{"compound": "CdGeLi2S4", "space_group": "I-42m, No. 121", "method": "DFT-PBEsol", "elastic stiffness coefficient c33 [GPa]": 50.99, "elastic stiffness coefficient c44 [GPa]": 19.40, "Poisson's ratio ν_H in the Hill approximation": 0.328, "longitudinal sound velocity v_l (polycrystalline) [km/s]": 4.558, "aggregate shear-wave velocity V_S [km/s]": 2.307, "Debye temperature derived from elastic moduli [K]": 279.4}
{"compound": "GeMgO6Te", "space_group": "P312, No. 149", "system": "in the CdGeTeO6 lattice", "method": "DFT-r2SCAN", "elastic stiffness coefficient c33 [GPa]": 97.98, "elastic stiffness coefficient c44 [GPa]": 23.96, "Poisson's ratio ν_H in the Hill approximation": 0.250, "longitudinal sound velocity v_l (polycrystalline) [km/s]": 5.403, "aggregate shear-wave velocity V_S [km/s]": 3.120, "Debye temperature derived from elastic moduli [K]": 450.4}
{"compound": "In2Ni2Pd", "space_group": "P3m1, No. 156", "method": "DFT-PBEsol", "elastic stiffness coefficient c33 [GPa]": 248.5, "elastic stiffness coefficient c44 [GPa]": 37.30, "Poisson's ratio ν_H in the Hill approximation": 0.353, "longitudinal sound velocity v_l (polycrystalline) [km/s]": 4.454, "aggregate shear-wave velocity V_S [km/s]": 2.121, "Debye temperature derived from elastic moduli [K]": 281.1}
{"compound": "Cd5OSe4", "space_group": "I-4m2", "method": "DFT-PBEsol", "elastic stiffness coefficient c33 [GPa]": 59.39, "elastic stiffness coefficient c44 [GPa]": 17.58, "Poisson's ratio ν_H in the Hill approximation": 0.389, "longitudinal sound velocity v_l (polycrystalline) [km/s]": 3.622, "aggregate shear-wave velocity V_S [km/s]": 1.544, "Debye temperature derived from elastic moduli [K]": 177.2}
{"compound": "Ag2Nb", "space_group": "P6/mmm, No. 191", "method": "DFT-HSE06", "remark": "doubtful", "elastic stiffness coefficient c33 [GPa]": 375.0}
{"compound": "Mo4AgGeC2", "space_group": "P-6m2", "method": "DFT-PBEsol", "elastic stiffness coefficient c33 [GPa]": 309.5, "elastic stiffness coefficient c44 [GPa]": 74.58, "Poisson's ratio ν_H in the Hill approximation": 0.325, "longitudinal sound velocity v_l (polycrystalline) [km/s]": 5.953, "aggregate shear-wave velocity V_S [km/s]": 3.030, "Debye temperature derived from elastic moduli [K]": 425.7}
{"compound": "La2Ni4P3", "space_group": "I-4m2, No. 119", "method": "DFT-HSE06", "elastic stiffness coefficient c33 [GPa]": 231.4, "elastic stiffness coefficient c44 [GPa]": 65.18, "Poisson's ratio ν_H in the Hill approximation": 0.283, "longitudinal sound velocity v_l (polycrystalline) [km/s]": 5.725, "aggregate shear-wave velocity V_S [km/s]": 3.148, "Debye temperature derived from elastic moduli [K]": 412.9}
{"compound": "KPZn", "space_group": "P-6m2, No. 187", "method": "DFT-r2SCAN", "elastic stiffness coefficient c33 [GPa]": 57.10, "elastic stiffness coefficient c44 [GPa]": 16.18, "Poisson's ratio ν_H in the Hill approximation": 0.216, "longitudinal sound velocity v_l (polycrystalline) [km/s]": 5.094, "aggregate shear-wave velocity V_S [km/s]": 3.066, "Debye temperature derived from elastic moduli [K]": 348.7}
{"compound": "NiAl2B2", "space_group": "P4/mbm", "method": "DFT-HSE06", "remark": "doubtful", "elastic stiffness coefficient c33 [GPa]": 382.9}
{"compound": "ordered Al0.5Ga0.5N", "space_group": "P3m1, No. 156", "method": "DFT-PBEsol", "elastic stiffness coefficient c33 [GPa]": 377.4, "elastic stiffness coefficient c44 [GPa]": 99.21, "Poisson's ratio ν_H in the Hill approximation": 0.257, "calculated Vickers hardness (empirical relation) [GPa]": 17.11, "longitudinal sound velocity v_l (polycrystalline) [km/s]": 8.552, "aggregate shear-wave velocity V_S [km/s]": 4.888}
{"compound": "ordered MgS0.5Se0.5", "space_group": "I-42d, No. 122", "method": "vdW-DF2", "elastic stiffness coefficient c33 [GPa]": 63.44, "elastic stiffness coefficient c44 [GPa]": 29.64, "Poisson's ratio ν_H in the Hill approximation": 0.316, "longitudinal sound velocity v_l (polycrystalline) [km/s]": 5.385, "aggregate shear-wave velocity V_S [km/s]": 2.795, "Debye temperature derived from elastic moduli [K]": 316.2}
{"compound": "ordered Hf0.5Ti1.5BiP", "space_group": "P3m1, No. 156", "method": "DFT (LDA)", "elastic stiffness coefficient c33 [GPa]": 194.8, "elastic stiffness coefficient c44 [GPa]": 114.6, "Poisson's ratio ν_H in the Hill approximation": 0.257, "longitudinal sound velocity v_l (polycrystalline) [km/s]": 4.920, "aggregate shear-wave velocity V_S [km/s]": 2.813, "Debye temperature derived from elastic moduli [K]": 352.6}
{"compound": "HfSe2", "space_group": "R-3m, No. 166", "method": "r2SCAN+D3(BJ)", "elastic stiffness coefficient c33 [GPa]": 34.50, "elastic stiffness coefficient c44 [GPa]": 4.43, "Poisson's ratio ν_H in the Hill approximation": 0.270}
{"compound": "AlAuC2V4", "space_group": "P-6m2, No. 187", "method": "DFT-r2SCAN", "elastic stiffness coefficient c33 [GPa]": 341.2, "elastic stiffness coefficient c44 [GPa]": 109.8, "Poisson's ratio ν_H in the Hill approximation": 0.251, "longitudinal sound velocity v_l (polycrystalline) [km/s]": 6.747, "aggregate shear-wave velocity V_S [km/s]": 3.888, "Debye temperature derived from elastic moduli [K]": 559.6}
{"compound": "FeRh5", "space_group": "P4/mmm, No. 123", "method": "DFT-PBEsol", "elastic stiffness coefficient c33 [GPa]": 403.0, "elastic stiffness coefficient c44 [GPa]": 190.8, "largest normal-mode wavenumber at the simulation cell's Brillouin-zone center [cm⁻¹]": 265.8, "largest atomic spin magnetic moment [μB]": 2.484, "Poisson's ratio ν_H in the Hill approximation": 0.252, "longitudinal sound velocity v_l (polycrystalline) [km/s]": 6.255}
{"compound": "AuBa6Mg", "space_group": "I4/mmm, No. 139", "method": "DFT-r2SCAN", "elastic stiffness coefficient c33 [GPa]": 20.42, "elastic stiffness coefficient c44 [GPa]": 7.10, "Poisson's ratio ν_H in the Hill approximation": 0.248, "longitudinal sound velocity v_l (polycrystalline) [km/s]": 2.276, "aggregate shear-wave velocity V_S [km/s]": 1.317, "Debye temperature derived from elastic moduli [K]": 117.8}